Calculated properties

ZnSnSe3 (R-3) was studied in DFT (PBEsol), where its theoretical Eg equals 0.27 eV.